{"formula": "MnFePt6", "sg": "P4/mmm", "case": "+1.5% uniaxial strain along [110], other dimensions held", "xc": "DFT (PBEsol)", "net spin moment [Bohr magnetons per atom]": 1.08}
{"formula": "Co2SiGe", "sg": "P4/mmm", "case": "+1% uniaxial strain along [110]", "xc": "DFT (r2SCAN)", "net spin moment [Bohr magnetons per atom]": 0.47}
{"formula": "hexagonal FeAs", "sg": "P6_3/mmc", "case": "cell parameters taken from FeSb", "xc": "DFT-LDA", "net spin moment [Bohr magnetons per atom]": 1.13}
{"formula": "cubic Rb4Ni3ZnF12", "sg": "Im-3m", "xc": "PBE+U", "net spin moment [Bohr magnetons per atom]": 0.10}